{"formula": "amorphous phase of InGaZnO4 (270 K/ps quench)", "case": "O atom (bonded to 1 In, 1 Ga and 1 Zn; to 2 In and 1 Ga without the defect; 2.52 Å from the defect) at an O vacancy (charge +2; the missing O was bonded to 1 In and 3 Zn; nearest metals Zn at 1.9 Å, Zn at 2.1 Å, In at 2.6 Å, Zn at 2.9 Å and Ga at 3.3 Å)", "xc": "LAK on r2SCAN geometries", "remark": "such values missed their lab check; a learned potential made the glass; includes a lasting rearrangement of the glass; the sign means little, as η is near 1", "quadrupole coupling C_Q of ¹⁷O [MHz]": 4.83}